Computed values

CCSD(T)//ωB97X-D3(BJ) run on dissociative electron attachment to gas-phase RuOCl4 yielding RuOCl3⁻ + Cl (remark: not checked against measurements; some of this molecule's thresholds have a large triples correction) finished: thermodynamic threshold (T = 0 K) = -2.27 eV
HSE06 on r²SCAN+rVV10 geometries run on vacancy-compensated Zn-doped zinc-blende GaN (6.25% of cation sites substituted, 2.08% of N sites vacant), fully relaxed, single Ga45Zn3N47 SQS (remark: this method missed its lab check) finished: theoretical band gap Eg (counting any defect levels) = 1.79 eV
detailed balance with unit sticking on r²SCAN+rVV10//rev-vdW-DF2 run on Si3H8(ads) on Si-terminated WSi2(112), tetragonal phase (remark: the same calculation in rev-vdW-DF2 missed its lab check on binding energies) finished: log10 of the rate constant for desorption in s⁻¹ at 200 °C = 11.4, log10 of the rate constant for desorption in s⁻¹ at 300 °C = 12.2, log10 of the rate constant for desorption in s⁻¹ at 400 °C = 12.7
DD-r²SCAN run on zincite (ZnO), V_O–V_O pair, net magnetization 0 μB (q = +2), 1 μB (q = +1) (remark: one charge is never the lowest (negative U); such values missed their lab check) finished: Franck–Condon energy EFC in final charge state +2, from the ground-state geometry of initial charge state +1 = 1.19 eV, Huang–Rhys factor on the q = +2 potential energy surface, starting from the q = +1 structure = 71, 1D effective phonon energy ħΩ, charge +2, +2/+1 CCD = 14 meV, 1D effective phonon energy ħΩ, charge +1, +2/+1 CCD = 15 meV, FWHM at 0 K of the luminescence from hole capture by a centre of charge +1 = 0.40 eV
ωB97M(2)//PBE0-D3(BJ) run on the gas-phase reaction NbCl4(NH2) → NbCl4 + NH2 (remark: not checked against measurements) finished: BDE at 298 K = 286.7 kJ/mol
HSE06 on r²SCAN+rVV10 geometries run on free-standing (100) slab of antipolar orthorhombic (Pbca) Hf0.5Zr0.5O2 with 7 cation layers, indices in the a, b, c = 10.0, 5.2, 5.1 Å setting, Hf/Zr alternating plane by plane, adsorbate-free (remark: not checked against measurements; the k-mesh can miss a band edge) finished: ionisation potential referenced to the higher of the two faces' vacuum levels = 8.17 eV, ionisation energy on the lower-vacuum-level side = 8.03 eV, electron affinity (EA) at the higher-vacuum-level face = 3.11 eV, electron affinity Eea of the termination with the lower vacuum energy = 2.97 eV, theoretical band gap Eg (counting any surface states) = 5.06 eV
HSE06 (partly with r²SCAN force constants) + T-matrix and Boltzmann transport run on zinc-blende SiC, Sb_Si defect, 1×10²⁰ cm⁻³ of defects in the +1 charge state, neglecting phonon-carrier scattering (remark: the same calculation in r2SCAN missed its lab check on dopants that give free carriers; the defect's scattering is probably a little low; may not be converged in the phonon mesh; from a small supercell, whose images affect the defect strongly) finished: κ_lat at 300 K with the defect modeled as a pure force-constant perturbation = 444 W/m-K
DFT-HSE06 run on H interstitial at SiO2/4H-SiC interfaces on the two polar faces, 1.0 Å into the 4H-SiC from interface 1, the Si face, (0001), of 4H-SiC against SiO2, bonded to 1 C + 1 Si at charge +1, bonded to 3 Si at charge -1 (remark: one site in one model; its depth differs with its charge; this method missed its lab check) finished: Hubbard U of the defect level, U_eff, with q = 0 as the middle charge state = -1.24 eV